First-principles data

Compound	Symmetry	Case	experiment	Theory	Electron affinity χ [eV]
(0 1 0)-oriented disilicon dinitride oxide surface	Cmc2_1	8.3 Å thick layer	-	GGA-PBE	3.50
Cd4S3Te	R-3m	(11-20) surface, 3.9 Å film	-	AM05	3.89
(0 0 1)-oriented rutile tin dioxide surface	P4_2/mnm	8.0 Å thick layer	SnO2 (P42/mnm): electron affinity = 4.3 eV	GGA-PBEsol	5.90
(1 0 0)-oriented KAg2AsO4 surface	I-42m	8.8 Å thick layer	-	revPBE+D3(BJ)	4.34